Relaxed structures from a DFT study of AlF3 adsorbed on Rh(100)

They can include metastable forms and reference structures, such as a clean host or a free molecule. Learned potentials proposed many of the starting structures, and made any amorphous part.

A slab (AlF3Rh80), relaxed in rev-vdW-DF2 with the first 48 atoms held:
84
Lattice="10.7803 0 0 0 10.7803 0 0 0 25" pbc="T T F"
Rh 0 0 6
Rh 2.695 0 6
Rh 5.39 0 6
Rh 8.085 0 6
Rh 0 2.695 6
Rh 2.695 2.695 6
Rh 5.39 2.695 6
Rh 8.085 2.695 6
Rh 0 5.39 6
Rh 2.695 5.39 6
Rh 5.39 5.39 6
Rh 8.085 5.39 6
Rh 0 8.085 6
Rh 2.695 8.085 6
Rh 5.39 8.085 6
Rh 8.085 8.085 6
Rh 1.347 1.347 7.906
Rh 4.043 1.347 7.906
Rh 6.738 1.347 7.906
Rh 9.433 1.347 7.906
Rh 1.347 4.043 7.906
Rh 4.043 4.043 7.906
Rh 6.738 4.043 7.906
Rh 9.433 4.043 7.906
Rh 1.347 6.738 7.906
Rh 4.043 6.738 7.906
Rh 6.738 6.738 7.906
Rh 9.433 6.738 7.906
Rh 1.347 9.433 7.906
Rh 4.043 9.433 7.906
Rh 6.738 9.433 7.906
Rh 9.433 9.433 7.906
Rh 0 0 9.811
Rh 2.695 0 9.811
Rh 5.39 0 9.811
Rh 8.085 0 9.811
Rh 0 2.695 9.811
Rh 2.695 2.695 9.811
Rh 5.39 2.695 9.811
Rh 8.085 2.695 9.811
Rh 0 5.39 9.811
Rh 2.695 5.39 9.811
Rh 5.39 5.39 9.811
Rh 8.085 5.39 9.811
Rh 0 8.085 9.811
Rh 2.695 8.085 9.811
Rh 5.39 8.085 9.811
Rh 8.085 8.085 9.811
Rh 4.033 1.345 11.746
Rh 6.737 1.34 11.727
Rh 9.435 1.35 11.73
Rh 1.346 4.039 11.731
Rh 4.036 4.038 11.74
Rh 9.431 4.041 11.734
Rh 6.747 4.053 11.724
Rh 1.343 6.74 11.724
Rh 4.045 6.734 11.731
Rh 6.738 6.736 11.733
Rh 9.43 6.737 11.728
Rh 1.358 9.447 11.741
Rh 4.043 9.431 11.738
Rh 6.74 9.427 11.727
Rh 9.434 9.431 11.727
Rh 1.36 1.35 11.752
Rh 2.689 5.411 13.547
Rh 2.693 8.072 13.549
Rh 5.43 0.001 13.554
Rh 2.672 2.73 13.614
Rh 5.377 2.672 13.551
Rh 8.073 2.697 13.557
Rh 10.763 2.699 13.554
Rh 5.392 5.377 13.558
Rh 8.086 5.391 13.557
Rh 10.777 5.393 13.554
Rh 5.393 8.079 13.554
Rh 8.086 8.084 13.556
Rh 10.778 8.084 13.555
Rh 2.657 10.746 13.604
Rh 8.098 10.776 13.553
Rh 10.762 10.778 13.557
F 3.704 0.166 15.717
Al 4.377 1.773 15.741
F 2.949 2.747 15.894
F 5.488 1.985 16.957

A slab (AlF3Rh80), relaxed in rev-vdW-DF2 with the first 48 atoms held:
84
Lattice="10.7803 0 0 0 10.7803 0 0 0 25" pbc="T T F"
Rh 0 0 6
Rh 2.695 0 6
Rh 5.39 0 6
Rh 8.085 0 6
Rh 0 2.695 6
Rh 2.695 2.695 6
Rh 5.39 2.695 6
Rh 8.085 2.695 6
Rh 0 5.39 6
Rh 2.695 5.39 6
Rh 5.39 5.39 6
Rh 8.085 5.39 6
Rh 0 8.085 6
Rh 2.695 8.085 6
Rh 5.39 8.085 6
Rh 8.085 8.085 6
Rh 1.347 1.347 7.906
Rh 4.043 1.347 7.906
Rh 6.738 1.347 7.906
Rh 9.433 1.347 7.906
Rh 1.347 4.043 7.906
Rh 4.043 4.043 7.906
Rh 6.738 4.043 7.906
Rh 9.433 4.043 7.906
Rh 1.347 6.738 7.906
Rh 4.043 6.738 7.906
Rh 6.738 6.738 7.906
Rh 9.433 6.738 7.906
Rh 1.347 9.433 7.906
Rh 4.043 9.433 7.906
Rh 6.738 9.433 7.906
Rh 9.433 9.433 7.906
Rh 0 0 9.811
Rh 2.695 0 9.811
Rh 5.39 0 9.811
Rh 8.085 0 9.811
Rh 0 2.695 9.811
Rh 2.695 2.695 9.811
Rh 5.39 2.695 9.811
Rh 8.085 2.695 9.811
Rh 0 5.39 9.811
Rh 2.695 5.39 9.811
Rh 5.39 5.39 9.811
Rh 8.085 5.39 9.811
Rh 0 8.085 9.811
Rh 2.695 8.085 9.811
Rh 5.39 8.085 9.811
Rh 8.085 8.085 9.811
Rh 4.029 1.348 11.735
Rh 6.755 1.33 11.716
Rh 9.438 1.349 11.735
Rh 1.355 1.36 11.747
Rh 1.35 4.039 11.74
Rh 9.431 4.041 11.732
Rh 4.035 4.051 11.741
Rh 6.737 4.056 11.735
Rh 1.346 6.739 11.724
Rh 4.046 6.735 11.74
Rh 6.726 6.73 11.747
Rh 9.426 6.74 11.727
Rh 1.345 9.439 11.727
Rh 4.044 9.434 11.732
Rh 6.736 9.427 11.735
Rh 9.431 9.434 11.729
Rh 5.391 2.694 13.511
Rh 2.667 5.418 13.547
Rh 5.393 0.013 13.556
Rh 2.697 2.679 13.62
Rh 8.072 2.692 13.556
Rh 10.768 2.697 13.558
Rh 5.407 5.388 13.621
Rh 8.102 5.393 13.557
Rh 10.775 5.394 13.551
Rh 0 8.085 13.554
Rh 2.691 8.091 13.551
Rh 5.388 8.097 13.558
Rh 8.087 8.086 13.557
Rh 2.692 10.763 13.557
Rh 8.087 10.778 13.557
Rh 10.779 10.778 13.557
Al 4.719 3.371 15.828
F 3.01 3.113 15.893
F 4.982 5.08 15.893
F 5.556 2.534 16.993

A slab (AlF3Rh80), relaxed in rev-vdW-DF2 with the first 48 atoms held:
84
Lattice="10.7803 0 0 0 10.7803 0 0 0 25" pbc="T T F"
Rh 0 0 6
Rh 2.695 0 6
Rh 5.39 0 6
Rh 8.085 0 6
Rh 0 2.695 6
Rh 2.695 2.695 6
Rh 5.39 2.695 6
Rh 8.085 2.695 6
Rh 0 5.39 6
Rh 2.695 5.39 6
Rh 5.39 5.39 6
Rh 8.085 5.39 6
Rh 0 8.085 6
Rh 2.695 8.085 6
Rh 5.39 8.085 6
Rh 8.085 8.085 6
Rh 1.347 1.347 7.906
Rh 4.043 1.347 7.906
Rh 6.738 1.347 7.906
Rh 9.433 1.347 7.906
Rh 1.347 4.043 7.906
Rh 4.043 4.043 7.906
Rh 6.738 4.043 7.906
Rh 9.433 4.043 7.906
Rh 1.347 6.738 7.906
Rh 4.043 6.738 7.906
Rh 6.738 6.738 7.906
Rh 9.433 6.738 7.906
Rh 1.347 9.433 7.906
Rh 4.043 9.433 7.906
Rh 6.738 9.433 7.906
Rh 9.433 9.433 7.906
Rh 0 0 9.811
Rh 2.695 0 9.811
Rh 5.39 0 9.811
Rh 8.085 0 9.811
Rh 0 2.695 9.811
Rh 2.695 2.695 9.811
Rh 5.39 2.695 9.811
Rh 8.085 2.695 9.811
Rh 0 5.39 9.811
Rh 2.695 5.39 9.811
Rh 5.39 5.39 9.811
Rh 8.085 5.39 9.811
Rh 0 8.085 9.811
Rh 2.695 8.085 9.811
Rh 5.39 8.085 9.811
Rh 8.085 8.085 9.811
Rh 4.044 1.349 11.732
Rh 6.736 1.342 11.735
Rh 9.431 1.349 11.729
Rh 1.345 1.354 11.727
Rh 4.029 4.043 11.735
Rh 6.755 4.025 11.716
Rh 9.438 4.044 11.735
Rh 1.355 4.055 11.747
Rh 1.35 6.734 11.739
Rh 4.035 6.746 11.742
Rh 9.431 6.736 11.732
Rh 6.737 6.751 11.735
Rh 1.346 9.434 11.724
Rh 4.046 9.431 11.739
Rh 6.726 9.425 11.747
Rh 9.426 9.435 11.727
Rh 5.391 5.39 13.512
Rh 2.667 8.113 13.548
Rh 0 0 13.554
Rh 2.691 0.006 13.551
Rh 5.388 0.012 13.558
Rh 8.087 0.001 13.557
Rh 2.692 2.678 13.557
Rh 5.393 2.708 13.556
Rh 8.087 2.693 13.557
Rh 10.779 2.693 13.557
Rh 2.697 5.373 13.621
Rh 8.072 5.387 13.556
Rh 10.768 5.392 13.558
Rh 5.407 8.083 13.621
Rh 8.102 8.088 13.557
Rh 10.775 8.089 13.551
Al 4.712 6.069 15.828
F 3.002 5.81 15.891
F 4.97 7.778 15.891
F 5.546 5.235 16.999

A slab (AlF3Rh80), relaxed in rev-vdW-DF2 with the first 48 atoms held:
84
Lattice="10.7803 0 0 0 10.7803 0 0 0 25" pbc="T T F"
Rh 0 0 6
Rh 2.695 0 6
Rh 5.39 0 6
Rh 8.085 0 6
Rh 0 2.695 6
Rh 2.695 2.695 6
Rh 5.39 2.695 6
Rh 8.085 2.695 6
Rh 0 5.39 6
Rh 2.695 5.39 6
Rh 5.39 5.39 6
Rh 8.085 5.39 6
Rh 0 8.085 6
Rh 2.695 8.085 6
Rh 5.39 8.085 6
Rh 8.085 8.085 6
Rh 1.347 1.347 7.906
Rh 4.043 1.347 7.906
Rh 6.738 1.347 7.906
Rh 9.433 1.347 7.906
Rh 1.347 4.043 7.906
Rh 4.043 4.043 7.906
Rh 6.738 4.043 7.906
Rh 9.433 4.043 7.906
Rh 1.347 6.738 7.906
Rh 4.043 6.738 7.906
Rh 6.738 6.738 7.906
Rh 9.433 6.738 7.906
Rh 1.347 9.433 7.906
Rh 4.043 9.433 7.906
Rh 6.738 9.433 7.906
Rh 9.433 9.433 7.906
Rh 0 0 9.811
Rh 2.695 0 9.811
Rh 5.39 0 9.811
Rh 8.085 0 9.811
Rh 0 2.695 9.811
Rh 2.695 2.695 9.811
Rh 5.39 2.695 9.811
Rh 8.085 2.695 9.811
Rh 0 5.39 9.811
Rh 2.695 5.39 9.811
Rh 5.39 5.39 9.811
Rh 8.085 5.39 9.811
Rh 0 8.085 9.811
Rh 2.695 8.085 9.811
Rh 5.39 8.085 9.811
Rh 8.085 8.085 9.811
Rh 1.344 1.345 11.739
Rh 4.044 1.349 11.724
Rh 9.445 1.34 11.747
Rh 6.744 1.35 11.727
Rh 1.346 4.044 11.732
Rh 4.045 4.049 11.727
Rh 6.739 4.044 11.729
Rh 9.434 4.037 11.735
Rh 1.361 6.738 11.735
Rh 4.035 6.75 11.747
Rh 6.732 6.739 11.735
Rh 9.415 6.72 11.716
Rh 1.355 9.441 11.741
Rh 4.04 9.429 11.739
Rh 6.739 9.431 11.732
Rh 9.433 9.446 11.735
Rh 2.723 0.028 13.547
Rh -0.001 8.085 13.512
Rh 5.396 0.004 13.551
Rh 8.068 0.003 13.557
Rh 0.002 2.707 13.558
Rh 2.699 2.701 13.551
Rh 5.39 2.695 13.554
Rh 8.083 2.696 13.557
Rh 2.698 5.373 13.557
Rh 5.391 5.388 13.557
Rh 8.083 5.388 13.557
Rh 10.778 5.403 13.556
Rh 2.693 8.069 13.621
Rh 5.402 8.087 13.558
Rh 8.098 8.082 13.556
Rh 10.764 10.778 13.621
Al 0.677 8.762 15.826
F 2.387 8.505 15.89
F 0.413 10.471 15.891
F 10.625 7.925 16.996

A slab (AlF3Rh80), relaxed in rev-vdW-DF2 with the first 48 atoms held:
84
Lattice="10.7803 0 0 0 10.7803 0 0 0 25" pbc="T T F"
Rh 0 0 6
Rh 2.695 0 6
Rh 5.39 0 6
Rh 8.085 0 6
Rh 0 2.695 6
Rh 2.695 2.695 6
Rh 5.39 2.695 6
Rh 8.085 2.695 6
Rh 0 5.39 6
Rh 2.695 5.39 6
Rh 5.39 5.39 6
Rh 8.085 5.39 6
Rh 0 8.085 6
Rh 2.695 8.085 6
Rh 5.39 8.085 6
Rh 8.085 8.085 6
Rh 1.347 1.347 7.906
Rh 4.043 1.347 7.906
Rh 6.738 1.347 7.906
Rh 9.433 1.347 7.906
Rh 1.347 4.043 7.906
Rh 4.043 4.043 7.906
Rh 6.738 4.043 7.906
Rh 9.433 4.043 7.906
Rh 1.347 6.738 7.906
Rh 4.043 6.738 7.906
Rh 6.738 6.738 7.906
Rh 9.433 6.738 7.906
Rh 1.347 9.433 7.906
Rh 4.043 9.433 7.906
Rh 6.738 9.433 7.906
Rh 9.433 9.433 7.906
Rh 0 0 9.811
Rh 2.695 0 9.811
Rh 5.39 0 9.811
Rh 8.085 0 9.811
Rh 0 2.695 9.811
Rh 2.695 2.695 9.811
Rh 5.39 2.695 9.811
Rh 8.085 2.695 9.811
Rh 0 5.39 9.811
Rh 2.695 5.39 9.811
Rh 5.39 5.39 9.811
Rh 8.085 5.39 9.811
Rh 0 8.085 9.811
Rh 2.695 8.085 9.811
Rh 5.39 8.085 9.811
Rh 8.085 8.085 9.811
Rh 4.028 1.337 11.742
Rh 9.437 1.349 11.731
Rh 6.736 1.351 11.724
Rh 1.346 4.04 11.73
Rh 4.043 4.041 11.727
Rh 6.738 4.046 11.728
Rh 9.434 4.045 11.734
Rh 1.354 6.738 11.728
Rh 4.048 6.735 11.727
Rh 6.74 6.737 11.733
Rh 9.423 6.729 11.724
Rh 1.35 9.443 11.745
Rh 4.044 9.432 11.738
Rh 6.741 9.43 11.73
Rh 9.438 9.439 11.74
Rh 1.345 1.335 11.753
Rh 5.403 0.003 13.549
Rh 8.064 0.006 13.546
Rh 2.729 0.038 13.605
Rh 10.745 0.025 13.614
Rh 2.697 2.712 13.558
Rh 5.391 2.698 13.555
Rh 8.083 2.697 13.554
Rh 10.777 2.713 13.554
Rh 2.699 5.378 13.553
Rh 5.39 5.389 13.556
Rh 8.084 5.39 13.557
Rh 10.778 5.403 13.556
Rh 2.694 8.045 13.555
Rh 0.024 8.098 13.552
Rh 5.397 8.083 13.554
Rh 8.099 8.083 13.558
Al 0.926 9.1 15.741
F 2.528 9.782 15.721
F 10.723 10.521 15.893
F 0.71 7.991 16.96
